First-principles data

At the EAM (force field) level, Fe2CoNi [Fm-3m] (at 12 GPa) shows a volume per atom of 11 Å³ per atom. According to DFT (PBEsol), Ge₃Hf₃N₈ [R-3m] has a volume per atom of 12 Å³ per atom.